First-principles data

Cl$_{6}$FeK$_{2}$Ni in C2 was studied in SevenNet-0 (machine-learned potential) (remark: doubtful: the cell and its end members may not have kept one structure), where its energy of mixing from KFeCl3 and KNiCl3 in the C2/m structure equals -6.326 meV/atom.